FeNaS2 (space group I-42d, tetragonal), (110) slab by DFT-r2SCAN -> specific surface energy 0.57 J m-2